Computed values

Compound	Symmetry	System	Method	Remark	E_f [eV]
Sc2CoGa	Fm-3m	neutral Sc-on-Ga antisite, 32-atom cell, from the pure elements	MACE-MPA-0 (machine-learned potential)	not the ground state	2.39
In3Ga5N8	Pm	neutral In vacancy (site 1 of 3), 32-atom cell, from the pure elements	r²SCAN+D3(BJ)-ATM	doubtful: it includes the strain energy of another functional's geometry	5.99